Calculated properties

Mg2Cu7Ca3 [R-3m, no. 166] by DFT-r2SCAN => density ρ 4.835 g/cm³, average distance from each atom to its closest neighbor 2.686 Å, a-axis length 5.379 Å, c lattice constant 25.23 Å, mean interatomic distance between magnesium and its 6 nearest neighbouring atoms 2.669 Å
CoPd2Ni [Cmmm], Mn substituting for Ni, 1 in 8 by DFT-PBEsol => near-Fermi-level density of states (DOS, window half-width ≈ 0.4 eV) 1.314 states/eV per atom, degree of spin polarisation around E_F -62.72 %, total spin moment per cell 29.19 μB, maximum site-projected spin moment 3.561 μB
ZnRh3Ca2 [R-3m, no. 166], neutral Rh_{Zn} center, 24-atom cell by rev-vdW-DF2 => near-Fermi-level density of states (DOS, window half-width ≈ 0.4 eV) 0.780 states/eV per atom
Ge3BiGaTe6 [Cm] by rVV10 => a-axis length 7.373 Å, cell length b 4.265 Å, c lattice constant 21.60 Å
FrCuF3 [I4/mcm], (100) surface, 9.9 Å film by DFT-r2SCAN (remark: doubtful) => vacuum work function 5.81 eV
Na2HgSnSe4 [I-4], (100) surface, 13.5 Å film by AM05 => ionization energy 5.39 eV
CuAuV4C2(11-20) surface [P-6m2, no. 187], 7.2 Å film by GAM => vacuum work function 3.91 eV
Sn3TiS4Te4 [C2, no. 5], Bi_{Sn} center (next to 2 S and 4 Te), 1 in 6 by rev-vdW-DF2 (remark: doubtful: it includes the strain energy of another functional's geometry) => energy of substitution 0.23 eV
Ca5Zn2Al [Fmmm], neutral Al vacancy, 32-atom cell by r2SCAN+D3(BJ) => near-Fermi-level density of states (DOS, window half-width ≈ 0.4 eV) 0.813 states/eV per atom
PtIrLaSi2 [P4/nmm, no. 129] by DFT-HSE06 => theoretical E_gap 0.00 eV
Sr8N4O [F-43m, no. 216] by MACE-MPA-0+D3(BJ) (machine-learned potential) => bulk modulus 46 GPa
Al6Ni3CoRu2 [P3m1, no. 156], neutral Al_{Ru} center (next to 8 Al, 3 Ni and 3 Ru), 48-atom cell, from the pure elements by r2SCAN+rVV10 => E_form 1.03 eV
AuPd2La(001) surface [Pmma, no. 51], 13.7 Å film by vdW-DF => near-Fermi-level density of states (DOS, window half-width ≈ 0.2 eV) 0.416 states/eV per atom
TaNa2CsS4 [I-42m, no. 121] by DFT-PBEsol => average electronic part of the relative permittivity 3.911, n_avg (long-wavelength limit, mean over directions) 1.978, linear birefringence (e-ray index minus o-ray index) 0.036
wurtzite zinc monoselenide, Ge_{Se} center, 1 in 18 by DD-r2SCANH => theoretical max. energy gap near E_F 1.245 eV, theoretical E_gap (HOMO-LUMO) 1.245 eV, total spin moment per cell 2 μB, maximum site-projected spin moment 0.538 μB; vs experiment: undoped ZnSe (wurtzite, P63mc): band gap 2.8 eV (300 K, direct)
CuSr2Ba [R3m, no. 160], neutral V_{Sr} center (site 2 of 2), 28-atom cell by DFT-r2SCAN => average nearest-neighbor outward relaxation at the defect site -1.473 Å, maximum host-atom displacement 1.475 Å
Pt4RhTa5(101) surface [P4/mmm, no. 123], 11.1 Å film by DFT-r2SCAN => surface energy σ 2.87 J/m2
Sr4LiB3N6 [Im-3m, no. 229] by DFT-HSE06 => theoretical max. energy gap near E_F 3.223 eV, theoretical E_gap (HOMO-LUMO) 3.223 eV
La4RuIr [Cmmm], (100) surface, 9.4 Å film by DFT-r2SCAN => near-Fermi-level density of states (DOS, window half-width ≈ 0.2 eV) 0.750 states/eV per atom
Sn2GaPtBa [I4mm, no. 107], Sb_{Sn} center, 25% Sb by DFT-HSE06 => near-Fermi-level density of states (DOS, window half-width ≈ 0.4 eV) 0.279 states/eV per atom
Pt2Ni [I4/mmm], (001) surface, 5.5 Å film by rVV10 => surface energy σ 1.89 J/m2
GaMo2C MAX phase [P6_3/mmc, no. 194], Cl_{C} center, 1 in 8 by DFT-r2SCAN => near-Fermi-level density of states (DOS, window half-width ≈ 0.4 eV) 0.523 states/eV per atom
Ga4Zn3MgBa2 [C222, no. 21], Co_{Zn} center (5-fold site), 1 in 9 by DFT-HSE06 => near-Fermi-level density of states (DOS, window half-width ≈ 0.4 eV) 0.483 states/eV per atom
AlAuNb [P-6m2, no. 187] by DFT-r2SCAN => near-Fermi-level density of states (DOS, window half-width ≈ 0.2 eV) 0.597 states/eV per atom, average electron speed at the Fermi level 2.888 10⁵ m/s